| Compound | Symmetry | System | Method | (ρ₀λ)_a, constant mean free path [×10⁻¹⁶ Ω m²] | ρ₀λ product along c (constant mean free path approximation) [×10⁻¹⁶ Ω m²] | Resistivity times electron mean free path (same λ for all states, from the directional mean of the conductivity) [×10⁻¹⁶ Ω m²] |
|---|---|---|---|---|---|---|
| Li2LaTa2O7 | I4/mmm, tetragonal | r2SCAN-optimized geometry | HSE | 26.3 | 21500 | 39.4 |
| Ti3Ni4 | R-3 | r2SCAN structure | LAK | 21.3 | 13.5 | 17.9 |